Computed values

- Y4In3Te8 (space group C2/m): r²SCAN+rVV10 DOS(E$_F$) (with SOC) 0.47 per eV per atom
- CuMnPdO$_4$ (space group Imma): r²SCAN+U number of electrons in occupied 3d states per Cu atom 9.7, mean energy of the filled copper 3d states measured from the valence band edge -1.52 eV, number of electrons in occupied 3d states per Mn atom 4.9, mean energy of the filled manganese 3d states measured from the valence band edge -4.21 eV, number of electrons in occupied 4d states per Pd atom 8.0, mean energy of the filled palladium 4d states measured from the valence band edge -4.46 eV
- Sr2Pt2Si (space group C2/c): r2SCAN mean atomic volume 23.1 Å³/atom
- NaCuCdS2 (space group P3m1): r2SCAN number of electrons in occupied 3d states per Cu atom 9.8, mean energy of the filled copper 3d states measured from the valence band edge -2.30 eV, number of electrons in occupied 4d states per Cd atom 10, mean energy of the filled cadmium 4d states measured from the valence band edge -9.37 eV, number of electrons in occupied 3p states per S atom 5.2, mean energy of the filled sulfur 3p states measured from the valence band edge -3.98 eV
- InCrAsO$_6$ (space group P4$_2$nm): r²SCAN+U Cr local moment 1.83 μB
- TlIn$_5$Br$_6$ (space group C2/m): r²SCAN+rVV10 electron DOS effective mass 0.70 m₀, effective DOS N$_c$ (T = 300 K) 1.5e+19 per cm³, energy difference between the first and second conduction bands 0.97 eV, valence-band hole effective mass 0.32 m₀, density-of-states mass m$_d$* for holes 0.68 m₀, effective density of states in the valence band at 300 K 1.4e+19 per cm³
- Li$_2$Se$_2$O$_7$ (space group Pnma): r2SCAN effective electron mass in the a direction 0.68 m₀, electron effective mass along c 0.81 m₀, effective mass of electrons along the crystallographic b axis 1.0 m₀
- ZrAlSb$_2$ (space group Amm2): r2SCAN shortest Al–Sb distance 2.68 Å, shortest Zr–Al distance 2.94 Å
- Sc$_2$ZnAl$_5$ (space group Pbam): r2SCAN absorption cross section per unit volume of a small sphere in water from 400 to 700 nm 11 μm²/μm³, absorption cross section per unit volume of a small sphere in water from 700 to 1350 nm 5.4 μm²/μm³
- AgRu$_2$(P$_2$O$_7$)$_2$ (space group P$\bar{1}$): r2SCAN number of electrons in occupied 4d states per Ag atom 9.9, centroid of the occupied Ag 4d PDOS (E$_F$ = 0) -2.18 eV, number of electrons in occupied 4d states per Ru atom 6.0, centroid of the occupied Ru 4d PDOS (E$_F$ = 0) -3.22 eV, number of electrons in occupied 3p states per P atom 1.0, centroid of the occupied P 3p PDOS (E$_F$ = 0) -7.39 eV
- VRh (space group Cmmm): r2SCAN modulus of rigidity 99.2 GPa, elastic modulus 260 GPa, Poisson coefficient 0.31, ρ$_{calc}$ 9.51 g/cc, modulus of hydrostatic compression 226 GPa, universal anisotropy 0.50
- EuAg$_2$Zn$_3$ (space group P6/mmm): r2SCAN mean atomic volume 19.0 Å³/atom
- Pm3OSF5 (space group Pm): HSE06 (remark: 4f levels left out) theoretical min. direct gap 4.66 eV
- AcCoPaO$_5$ (space group C2/c): r²SCAN+U electron DOS effective mass 12 m₀, effective DOS N$_c$ (T = 300 K) 1.1e+21 per cm³, energy separation to the next conduction band of the same spin 0.00 eV, valence-band hole effective mass 9.7 m₀, density-of-states mass m$_d$* for holes 7.9 m₀, effective density of states in the valence band at 300 K 5.5e+20 per cm³
- LiTlMoF6 (space group C2): r²SCAN+U hole mass 11° off [10$\bar{1}$] 2.8 m₀, m$_h$* along b 16 m₀, hole mass 17° off [101] 23 m₀
- stannous oxide (space group Pca2$_1$): r²SCAN+rVV10 shifted to the HSE06 gap refractive index in the long-wavelength limit 2.45, ε$_∞$ 6.01, RI at 589 nm 2.67, double refraction at long wavelengths 0.064, Δn(589 nm) 0.085, threshold energy for direct absorption of 1 per micrometer 2.77 eV; vs expt.: SnO (P4/nmm): refractive index = 2.78 (at 589 nm)